[r2SCAN0] BaSrCd2Sb2Br2 (P2/m) (remark: doubtful: it includes the strain energy of another functional's geometry): energy of mixing from SrCdSbBr and BaCdSbBr in the R-3m structure = -0.357 meV/atom